First-principles data

RuNi2Al3 [P-3m1, trigonal], +0.75% biaxial strain parallel to (11-20) by DFT (PBEsol) → DOS within ~0.2 eV of E_F 0.514 states/eV per atom, strain energy 1.446 meV/atom, average of the two in-plane principal stresses (tension taken as positive) 2.447 GPa